DFT results

r2SCAN gives an O atom (neighbours Zn at 1.82 Å (which has 3 O), Zn at 1.94 Å (4 O), Zn at 1.94 Å (4 O); 3.07 Å from the defect) at an O vacancy holding one H (charge 0; as H on metal; the missing O was bonded to 1 Ga and 3 Zn; nearest metals Ga at 1.7 Å, Zn at 2.1 Å, Zn at 2.1 Å, Zn at 2.5 Å and Ga at 3.2 Å) in amorphous GaZnO_x (Ga/Zn = 1/5) (remark: not checked against measurements; a learned potential made the glass; this form is never the stable one in HSE06) an isotropic ¹⁷O hyperfine constant a_iso of -34.7 MHz, a ¹⁷O hyperfine principal value (smallest in magnitude) of -24.7 MHz, a ¹⁷O hyperfine coupling A_yy (intermediate-magnitude principal value) of -24.9 MHz and a ¹⁷O HFC tensor principal value of greatest magnitude of -54.5 MHz.

scalar-relativistic r²SCAN predicts that an isolated pair of neutral Pd and Ag atoms (lowest electronic state found, spin-unrestricted) (remark: spin-contaminated, so the true ground state's may differ) has a net unpaired electron count at an internuclear distance of 1.2 Å of 1.